Calculated properties

## Hg3CdSeTe3 in Pmm2, on the lattice of Hg3ZnSeTe3
DFT-PBEsol results
remark: without LO-TO splitting
top optical phonon: 174 cm⁻¹

## TiMoCN in P-3m1, no. 164
DFT-PBEsol results
remark: without LO-TO splitting
top optical phonon: 720 cm⁻¹

## RbSbO<sub>2</sub> in C2/c, no. 15
DFT-r2SCAN results
remark: without LO-TO splitting
top optical phonon: 626 cm⁻¹

## Ti<sub>4</sub>HfC<sub>4</sub> in I4/m, no. 87
PET-OMat-S (machine-learned potential) results
remark: without LO-TO splitting
top optical phonon: 637 cm⁻¹

## ZrTiAs in I4/mmm, no. 139, at 5 GPa
DFT-HSE06 results
remark: without LO-TO splitting
top optical phonon: 384 cm⁻¹

## ordered Mg<sub>0.25</sub>Cd<sub>0.75</sub>Se<sub>0.25</sub>Te<sub>0.75</sub> in R3m, no. 160, [11-20], [0001] shear strain component = +1.2%
DFT-r2SCAN results
remark: without LO-TO splitting
top optical phonon: 256 cm⁻¹

## NaLiGeF<sub>6</sub> in P312, no. 149
r²SCAN+D3(BJ)-ATM results
remark: without LO-TO splitting
top optical phonon: 616 cm⁻¹

## ordered GeSSe<sub>0.5</sub>Te<sub>0.5</sub> in P3m1, no. 156
rVV10 results
remark: without LO-TO splitting
top optical phonon: 340 cm⁻¹

## PtCu<sub>2</sub>Al in F-43m, no. 216
DFT-PBEsol results
remark: without LO-TO splitting
top optical phonon: 289 cm⁻¹

## ordered Mg<sub>0.75</sub>Hg<sub>0.25</sub>S in P-43m, no. 215, at 3 GPa
DFT-PBEsol results
remark: without LO-TO splitting
top optical phonon: 375 cm⁻¹

## Sr2SCl2 in P-3m1
optB88-vdW results
remark: doubtful: it relaxed to a cell whose proportions differ from the given one's by over 8%; without LO-TO splitting
top optical phonon: 220 cm⁻¹

## PbSnSSe in R3m, no. 160, at 3 GPa
DFT-r2SCAN results
remark: without LO-TO splitting
top optical phonon: 197 cm⁻¹